Task: estimate the DFT-HSE06 result for MoB2O6 in Ibam.
Answer: computed electronic band gap 3.96 eV

Task: estimate the DFT-r2SCAN result for trigonal LiSrRhF$_{6}$ in P312.
Answer: mean Bader basin volume V$_{Bader}$ of Li 3.0 Å3, mean Bader basin volume V$_{Bader}$ of Sr 17.6 Å3, mean Bader basin volume V$_{Bader}$ of Rh 11.9 Å3 and mean Bader basin volume V$_{Bader}$ of F 15.2 Å3

Task: estimate the DFT-r2SCAN result for orthorhombic NbSn$_{2}$ in Fddd.
Answer: product of resistivity and electron mean free path along the least favourable axis 27.3 ×10⁻¹⁶ Ω m²

Q: What does r²SCAN shifted to the HSE06 gap give for Cs2RbF3 in I4/mmm?
A: The long-wavelength index of refraction is 1.49, the high-frequency dielectric constant ε$_{∞}$ is 2.23, the refractive index at 589 nm is 1.50, the static electronic birefringence is 0.000, the birefringence (λ = 589 nm) is 0.000 and the Abbe's number is 79.

Task: estimate the DFT-r2SCAN result for tetragonal SrMg$_{2}$PtSi in I4mm.
Answer: Bader partial charge averaged over Sr sites 1.40 e, Bader partial charge averaged over Mg sites 1.49 e, Bader partial charge averaged over Pt sites -2.66 e and Bader partial charge averaged over Si sites -1.72 e

Q: What does DFT-r2SCAN give for cubic TaRhSn in F$\bar{4}$3m?
A: The Ta 5d orbital occupancy per atom is 3.8, the occupied Ta 5d band centre relative to the VBM is -1.88 eV, the Rh 4d orbital occupancy per atom is 8.3, the occupied Rh 4d band centre relative to the VBM is -2.91 eV, the Sn 5s orbital occupancy per atom is 1.3 and the occupied Sn 5s band centre relative to the VBM is -7.61 eV.

Task: estimate the r²SCAN+rVV10 result for BiSbTe2 in P3m1.
Answer: real part of the dielectric function at 633 nm 23 and imaginary part of the dielectric function at 633 nm 47

Task: estimate the r²SCAN+rVV10 result for monoclinic UCCl in C2/m.
Answer: cell volume per atom 19.9 Å³/atom

Task: estimate the DFT-r2SCAN result for tetragonal Ir$_{2}$MnGa in P4/mmm.
Answer: cell volume per atom 13.9 Å³/atom

Q: What does r²SCAN+rVV10 give for triclinic C$_{7}$H$_{9}$NO$_{6}$S in P$\bar{1}$?
A: The unsigned quadrupole coupling constant (QCC) of S is 8.03 MHz and the position of the highest-frequency peak in the sulfur NQR spectrum is 4.09 MHz.

Task: estimate the r²SCAN+rVV10 shifted to the HSE06 gap result for monoclinic K$_{3}$PmHo$_{2}$Se$_{6}$ in C2/m (remark: 4f levels left out).
Answer: threshold energy for direct absorption of 1 per micrometer 3.45 eV, computed offset of the absorption onset above the band gap 0.76 eV, threshold energy for direct absorption of 10 per micrometer 3.57 eV, direct absorption coefficient at 589 nm 0.00 per μm and ideal solar cell efficiency for a 0.5 μm thick absorber with direct absorption only 1.2 %

Q: What does r²SCAN shifted to the HSE06 gap give for Zn2InPN4 in Pmn21?
A: The refractive index for 589 nm light polarised parallel to the a-axis is 2.31, the refractive index for 589 nm light polarised parallel to the b-axis is 2.26 and the refractive index at 589 nm for light polarized along c is 2.30.